Calculations on Na₆Mn₅Te₈ (P1) with a learned potential, which relaxed it where DFT didn't yield a MLIP equilibrium volume V0 of 30.91 Å3/atom, a ML-potential formation energy at its own relaxed geometry of -0.786 eV per atom and an energy above the convex hull after relaxation with a machine-learned potential alone of 59 meV atom⁻¹.